r2SCAN gives tetragonal Ru4YP3 (P4/mmm, no. 123) a mean Bader charge (Y) of 1.76 e, a mean Bader charge (Ru) of -0.16 e and a mean Bader charge (P) of -0.38 e.
r2SCAN gives LaRhSi (P21/c) a mean Bader charge (La) of 1.49 e, a mean Bader charge (Rh) of -1.36 e and a mean Bader charge (Si) of -0.12 e.
r2SCAN+rVV10 gives rhombohedral Ag2NaAsCl6 (R3, no. 146) a mean Bader charge (Na) of 0.88 e, a mean Bader charge (Ag) of 0.63 e, a mean Bader charge (As) of 1.37 e and a mean Bader charge (Cl) of -0.58 e.
r2SCAN gives cubic Tl2MgCa (Fm-3m, no. 225) a mean Bader charge (Ca) of 1.33 e, a mean Bader charge (Mg) of 1.34 e and a mean Bader charge (Tl) of -1.34 e.
r2SCAN gives tetragonal Ga3Au4YSr2 (P-4m2, no. 115) a mean Bader charge (Sr) of 1.42 e, a mean Bader charge (Y) of 1.63 e, a mean Bader charge (Au) of -1.21 e and a mean Bader charge (Ga) of 0.12 e.
r2SCAN+U gives ziesite (V2Cu2O7) a mean Bader charge (Cu) of 1.32 e, a mean Bader charge (V) of 2.31 e and a mean Bader charge (O) of -1.04 e.
r2SCAN predicts that LiAc2PuS5 (Cmc21) has a mean Bader charge (Li) of 0.88 e, a mean Bader charge (Ac) of 2.08 e, a mean Bader charge (Pu) of 1.81 e and a mean Bader charge (S) of -1.37 e.
r2SCAN+rVV10 gives VS2 (Fmm2) a mean Bader charge (V) of 1.51 e and a mean Bader charge (S) of -0.76 e.
r2SCAN+rVV10 predicts that monoclinic C7H4OBr2 (P2_1/m, no. 11) has a mean Bader charge (C) of 0.13 e, a mean Bader charge (H) of 0.10 e, a mean Bader charge (O) of -1.19 e and a mean Bader charge (Br) of -0.06 e.
r2SCAN predicts that cubic GaCoSc2 (Fm-3m, no. 225) has a mean Bader charge (Sc) of 1.45 e, a mean Bader charge (Co) of -1.30 e and a mean Bader charge (Ga) of -1.60 e.
r2SCAN predicts that Ba(NO3)Cl (Pnma) has a mean Bader charge (Ba) of 1.68 e, a mean Bader charge (N) of 0.89 e, a mean Bader charge (Cl) of -0.78 e and a mean Bader charge (O) of -0.60 e.
r2SCAN gives Ca4AgGa (P4/mmm) a mean Bader charge (Ca) of 1.15 e, a mean Bader charge (Ag) of -2.46 e and a mean Bader charge (Ga) of -2.15 e.
r2SCAN predicts that orthorhombic NpPtKS3 (Cmcm, no. 63) has a mean Bader charge (K) of 0.84 e, a mean Bader charge (Pt) of -0.12 e, a mean Bader charge (Np) of 1.93 e and a mean Bader charge (S) of -0.88 e.
r2SCAN gives AuNbS2 (P-6m2) a mean Bader charge (Au) of 0.18 e, a mean Bader charge (Nb) of 1.53 e and a mean Bader charge (S) of -0.85 e.
r2SCAN predicts that tetragonal Ir3MgY2Ge4 (P-4m2, no. 115) has a mean Bader charge (Y) of 1.79 e, a mean Bader charge (Mg) of 1.59 e, a mean Bader charge (Ir) of -1.50 e and a mean Bader charge (Ge) of -0.17 e.
r2SCAN gives Sr2NiRh4As3 (P-4m2) a mean Bader charge (Sr) of 1.39 e, a mean Bader charge (Ni) of 0.03 e, a mean Bader charge (Rh) of -0.47 e and a mean Bader charge (As) of -0.31 e.